Task: estimate the r2SCAN result for a Ga atom (neighbours O at 1.81, 1.81, 1.82 and 1.96 Å; nearest metal Ga at 3.10 Å; 3.5 Å from the defect) at an O vacancy with one H 3.0 Å away (charge 0; as H on metal; the missing O was bonded to 3 Ga; the metals nearest to the vacant site are Ga at 1.6 Å, Ga at 1.8 Å, Ga at 2.2 Å, Ga at 3.5 Å and Ga at 3.5 Å) in a-InGaO (In:Ga = 1:5) (remark: not checked against measurements; a learned potential made the glass; this method's Ga and In couplings were 30 to 70% too small in two measured radicals; the isotropic part lacks core polarization; this form is never the stable one in HSE06).
Answer: A$_{iso}$(⁶⁹Ga) 58.2 MHz, ⁶⁹Ga hyperfine tensor principal component with the smallest absolute value 54.1 MHz, intermediate-magnitude principal value of the ⁶⁹Ga hyperfine tensor 54.5 MHz and principal ⁶⁹Ga hyperfine coupling constant of largest magnitude 66.0 MHz

Q: What does r2SCAN give for a Ga atom (neighbours O at 1.83, 1.84 and 1.88 Å; H at 1.60 Å; nearest metal Ga at 3.10 Å; 1.6 Å from the defect) at an O vacancy holding one H (charge 0; as H on metal; the missing O was bonded to 2 In and 2 Ga; nearest metals Ga at 1.9 Å, Ga at 2.1 Å, In at 2.2 Å, In at 2.6 Å and Ga at 3.4 Å) in a-InGaO (In:Ga = 2:1) (remark: not checked against measurements; a learned potential made the glass; the structure isn't a minimum in HSE06; it may ionize in a larger cell; this method's Ga and In couplings were 30 to 70% too small in two measured radicals; the isotropic part lacks core polarization; this form is never the stable one in HSE06)?
A: The A$_{iso}$(⁶⁹Ga) is 340 MHz, the ⁶⁹Ga hyperfine tensor principal component with the smallest absolute value is 325 MHz, the intermediate-magnitude principal value of the ⁶⁹Ga hyperfine tensor is 326 MHz and the principal ⁶⁹Ga hyperfine coupling constant of largest magnitude is 370 MHz.

Task: estimate the HSE06 on r2SCAN geometries result for a Ga atom (neighbours O at 1.84, 1.89 and 1.91 Å; nearest metal Ga at 2.76 Å; 1.7 Å from the defect) with the most spin in its sphere at an O vacancy (charge +1; the missing O was bonded to 1 Ga and 3 Zn; nearest metals Ga at 1.7 Å, Zn at 2.0 Å, Zn at 2.6 Å, Zn at 2.8 Å and Ga at 3.2 Å) in a-GaZnO (Ga:Zn = 1:5) (remark: not checked against measurements; a learned potential made the glass; this method's Ga and In couplings were 30 to 70% too small in two measured radicals; the isotropic part lacks core polarization; this form is never the stable one in HSE06).
Answer: A$_{iso}$(⁶⁹Ga) 2091 MHz, ⁶⁹Ga hyperfine tensor principal component with the smallest absolute value 2013 MHz, intermediate-magnitude principal value of the ⁶⁹Ga hyperfine tensor 2014 MHz and principal ⁶⁹Ga hyperfine coupling constant of largest magnitude 2247 MHz

Q: What does LAK on r2SCAN geometries give for a Ga atom (neighbours O at 1.80, 1.89 and 1.90 Å; nearest metal Zn at 2.66 Å; 1.83 Å from the defect) with the most spin in its sphere at an O vacancy with one H 3.4 Å away (charge 0; as H on metal; the missing O was bonded to 1 Ga and 3 Zn; the metals nearest to the vacant site are Zn at 1.7 Å, Ga at 1.8 Å, Zn at 2.0 Å, In at 3.2 Å and Ga at 3.5 Å) in amorphous phase of In-Ga-Zn-O with 3:2:1 cation stoichiometry (remark: not checked against measurements; a learned potential made the glass; the isotropic part lacks core polarization; this form is never the stable one in HSE06)?
A: The A$_{iso}$(⁶⁹Ga) is 1687 MHz, the ⁶⁹Ga hyperfine tensor principal component with the smallest absolute value is 1607 MHz, the intermediate-magnitude principal value of the ⁶⁹Ga hyperfine tensor is 1611 MHz and the principal ⁶⁹Ga hyperfine coupling constant of largest magnitude is 1843 MHz.

Q: What does HSE06 on r2SCAN geometries give for a Ga atom (neighbours O at 1.84, 1.85, 1.86 and 1.91 Å; nearest metal In at 2.92 Å; 3.78 Å from the defect) at an O vacancy holding one H (charge 0; as H on metal; the missing O was bonded to 1 In and 2 Ga; nearest metals Ga at 2.0 Å, Ga at 2.3 Å, In at 2.4 Å, In at 2.7 Å and In at 3.5 Å) in a-InGaO (In:Ga = 1:1) (remark: not checked against measurements; a learned potential made the glass; this method's Ga and In couplings were 30 to 70% too small in two measured radicals; the isotropic part lacks core polarization; this form is never the stable one in HSE06)?
A: The A$_{iso}$(⁶⁹Ga) is 72.4 MHz, the ⁶⁹Ga hyperfine tensor principal component with the smallest absolute value is 67.7 MHz, the intermediate-magnitude principal value of the ⁶⁹Ga hyperfine tensor is 68.0 MHz and the principal ⁶⁹Ga hyperfine coupling constant of largest magnitude is 81.4 MHz.

Task: estimate the r2SCAN result for a Ga atom (neighbours O at 1.83, 1.84 and 1.90 Å; H at 1.65 Å; nearest metal Ga at 3.04 Å; 1.65 Å from the defect) at an O vacancy holding one H (charge 0; as H on metal; the missing O was bonded to 1 Ga and 3 Zn; nearest metals Zn at 1.7 Å, Zn at 2.0 Å, Zn at 2.1 Å, Ga at 2.2 Å and Zn at 3.3 Å) in amorphous Ga-Zn oxide (Ga:Zn = 1:2) (remark: not checked against measurements; a learned potential made the glass; this method's Ga and In couplings were 30 to 70% too small in two measured radicals; the isotropic part lacks core polarization; this form is never the stable one in HSE06).
Answer: A$_{iso}$(⁶⁹Ga) 584 MHz, ⁶⁹Ga hyperfine tensor principal component with the smallest absolute value 554 MHz, intermediate-magnitude principal value of the ⁶⁹Ga hyperfine tensor 555 MHz and principal ⁶⁹Ga hyperfine coupling constant of largest magnitude 644 MHz

Task: estimate the LAK on r2SCAN geometries result for a Ga atom (neighbours O at 1.81, 1.86, 1.87 and 1.88 Å; nearest metal Zn at 3.00 Å; 4.55 Å from the defect) at an O vacancy (charge +1; the missing O was bonded to 2 In and 1 Zn; nearest metals In at 2.1 Å, Zn at 2.4 Å, Zn at 2.8 Å, Zn at 3.7 Å and Ga at 4.0 Å) in underdense amorphous InGaZnO$_4$ of density 4.75 g/cm³ (remark: not checked against measurements; a learned potential made the glass; the isotropic part lacks core polarization; this form is never the stable one in HSE06).
Answer: A$_{iso}$(⁶⁹Ga) 78.2 MHz, ⁶⁹Ga hyperfine tensor principal component with the smallest absolute value 73.4 MHz, intermediate-magnitude principal value of the ⁶⁹Ga hyperfine tensor 73.7 MHz and principal ⁶⁹Ga hyperfine coupling constant of largest magnitude 87.6 MHz

Task: estimate the HSE06 on r2SCAN geometries result for a Ga atom (neighbours O at 1.81, 1.82, 1.86 and 1.88 Å; nearest metal Ga at 2.76 Å; 7.75 Å from the defect) at an O vacancy holding one H (charge 0; as H on metal; the missing O was bonded to 2 Ga and 1 Zn; nearest metals Ga at 1.8 Å, Ga at 1.8 Å, Zn at 2.2 Å, Ga at 3.0 Å and Zn at 3.1 Å) in a-GaZnO (Ga:Zn = 2:1) (remark: not checked against measurements; a learned potential made the glass; this method's Ga and In couplings were 30 to 70% too small in two measured radicals; the isotropic part lacks core polarization; this form is never the stable one in HSE06).
Answer: A$_{iso}$(⁶⁹Ga) 28.8 MHz, ⁶⁹Ga hyperfine tensor principal component with the smallest absolute value 27.5 MHz, intermediate-magnitude principal value of the ⁶⁹Ga hyperfine tensor 27.8 MHz and principal ⁶⁹Ga hyperfine coupling constant of largest magnitude 30.9 MHz

Q: What does HSE06 on r2SCAN geometries give for a Ga atom (neighbours O at 1.79, 1.84, 1.87 and 1.89 Å; nearest metal Zn at 2.80 Å; 6.04 Å from the defect) at an O vacancy holding one H (charge 0; as H on metal; the missing O was bonded to 1 Ga and 3 Zn; nearest metals Zn at 1.7 Å, Zn at 2.0 Å, Ga at 2.2 Å, Zn at 2.7 Å and Zn at 3.0 Å) in amorphous Ga-Zn oxide (Ga:Zn = 1:1) (remark: not checked against measurements; a learned potential made the glass; it may ionize in a larger cell; this method's Ga and In couplings were 30 to 70% too small in two measured radicals; the isotropic part lacks core polarization; this form is never the stable one in HSE06)?
A: The A$_{iso}$(⁶⁹Ga) is 76.4 MHz, the ⁶⁹Ga hyperfine tensor principal component with the smallest absolute value is 74.5 MHz, the intermediate-magnitude principal value of the ⁶⁹Ga hyperfine tensor is 74.8 MHz and the principal ⁶⁹Ga hyperfine coupling constant of largest magnitude is 80.0 MHz.

Task: estimate the r2SCAN result for the metal with the most spin at an O vacancy holding one H (charge 0; with one electron trapped on metals) in amorphous phase of In-Ga-Zn-O with 1:4:1 cation stoichiometry (remark: not checked against measurements; a learned potential made the glass; this method's Ga and In couplings were 30 to 70% too small in two measured radicals; the isotropic part lacks core polarization; such forms are almost never the stable ones; some sites may ionize in a larger cell; some sites have a separate and much higher structure than the next lower charge's).
Answer: isotropic ⁶⁹Ga hyperfine coupling (mean over the 4 sites where it's bonded to 4 O) 2618 MHz

Task: estimate the r2SCAN result for a Ga atom (neighbours O at 1.79, 1.86, 1.90 and 1.91 Å; nearest metal Ga at 3.10 Å; 6.5 Å from the defect) at an O vacancy holding one H (charge 0; as H on metal; the missing O was bonded to 3 Ga; nearest metals Ga at 1.5 Å, Ga at 2.0 Å, Ga at 3.0 Å, Ga at 3.2 Å and Ga at 3.3 Å) in amorphous-phase Ga$_2$O$_3$ (remark: not checked against measurements; a learned potential made the glass; this method's Ga and In couplings were 30 to 70% too small in two measured radicals; the isotropic part lacks core polarization; this form is never the stable one in HSE06).
Answer: A$_{iso}$(⁶⁹Ga) 201 MHz, ⁶⁹Ga hyperfine tensor principal component with the smallest absolute value 194 MHz, intermediate-magnitude principal value of the ⁶⁹Ga hyperfine tensor 195 MHz and principal ⁶⁹Ga hyperfine coupling constant of largest magnitude 214 MHz